Computed values

Calculations on MgCdZn$_4$Se$_6$ in P3m1, #156 (uniaxially strained by -1.5% along [1-100]) with HSE06 hybrid DFT yield a calculated energy band gap of 1.9 eV.

Calculations on NiCu$_4$In$_3$ in P3m1, #156 with DFT (PBEsol) (remark: doubtful) yield a c-axis length of 16.71 Å.

Calculations on CaCuOS in P4/nmm, #129 with SevenNet-0 (machine-learned potential) yield an E$_{form}$ of -1.1 eV per atom.

Calculations on Cs$_2$CaMn$_2$Te$_4$ in C2/m, #12 with PET-OMat-S (machine-learned potential) (remark: not the ground state) yield an E$_{form}$ of -0.9 eV per atom.

With PET-MAD-S 1.6 (machine-learned potential), we obtain for Zn$_3$HfRh$_8$ in P3m1, #156 an E$_{form}$ of -0.2 eV per atom.

With r2SCAN meta-GGA, we obtain for MnFeHfGa$_2$ in I-4m2, #119 (in the MnFeHfSi$_2$ lattice) a net magnetic moment μ of 0.8 Bohr magnetons per atom.

Calculations on BiBr$_2$I in C2/m, #12 with MACE-MPA-0+D3(BJ) (machine-learned potential) yield an E$_{form}$ of -1.0 eV per atom.

Calculations on Ba$_6$MoWO$_{12}$ in R-3, #148 ((10-10) in-plane biaxial strain of +2%, no out-of-plane cell relaxation) with HSE06 hybrid DFT yield an average nearest-neighbor distance ⟨d$_{NN}$⟩ of 2.155 Å, a shortest Ba–neighbor distance in the first coordination shell of 2.640 Å and a maximum first-shell bond length around barium of 2.848 Å.